Calculations on an Ru atom inserted into amorphous Ru72B28 (seeded in the largest open-volume sites and relaxed, site-averaged) with DFT-r2SCAN (remark: not checked against measurements; a learned potential made the glass; other atoms move most in some hops; a lower path may be missing) yield a formation energy of the saddle-point configuration of the lowest-barrier hop, with μ_Ru = E(bulk Ru) of 2.61 eV.
With RPBE on r2SCAN geometries, we obtain for an W atom inserted into amorphous Ru80P20 (seeded in the largest open-volume sites and relaxed, site-averaged) (remark: not checked against measurements; a learned potential made the glass; some hops don't start from their lowest state) a formation energy of the saddle-point configuration of the lowest-barrier hop, with μ_W = E(bulk W) of 1.87 eV.
With DFT-r2SCAN, we obtain for an Rh atom inserted into amorphous Ru72B28 (seeded in the largest open-volume sites and relaxed, site-averaged) (remark: not checked against measurements; a learned potential made the glass; other atoms move most in some hops) a formation energy of the saddle-point configuration of the lowest-barrier hop, with μ_Rh = E(bulk Rh) of 2.30 eV.
Calculations on an Al atom inserted into amorphous Ru50Ti50 (seeded in the largest open-volume sites and relaxed, site-averaged) with RPBE on r2SCAN geometries (remark: not checked against measurements; a learned potential made the glass; other atoms move most in some hops; some hops don't start from their lowest state; the glass settled further at some sites) yield a formation energy of the saddle-point configuration of the lowest-barrier hop, with μ_Al = E(bulk Al) of 0.26 eV.
With RPBE on r2SCAN geometries, we obtain for an extra W atom in amorphous Ru50Zr50 (relaxed from the largest voids, mean over sites) (remark: not checked against measurements; a learned potential made the glass; other atoms move most in some hops) a formation energy of the saddle-point configuration of the lowest-barrier hop, with μ_W = E(bulk W) of 2.14 eV.
With RPBE on r2SCAN geometries, we obtain for an W atom inserted into amorphous Ru50Ta50 (seeded in the largest open-volume sites and relaxed, site-averaged) (remark: not checked against measurements; a learned potential made the glass; some hops end in hardly any well) a formation energy of the saddle-point configuration of the lowest-barrier hop, with μ_W = E(bulk W) of 2.42 eV.
With PBEsol on r2SCAN geometries, we obtain for an Ag atom inserted into amorphous Ru50Ta50 (seeded in the largest open-volume sites and relaxed, site-averaged) (remark: not checked against measurements; a learned potential made the glass; some hops end in hardly any well) a formation energy of the saddle-point configuration of the lowest-barrier hop, with μ_Ag = E(bulk Ag) of 2.76 eV.
Calculations on an Sn atom inserted into amorphous Ru50Ta50 (seeded in the largest open-volume sites and relaxed, site-averaged) with PBEsol on r2SCAN geometries (remark: not checked against measurements; a learned potential made the glass; other atoms move most in some hops; some hops end in hardly any well) yield a formation energy of the saddle-point configuration of the lowest-barrier hop, with μ_Sn = E(bulk Sn) of 2.12 eV.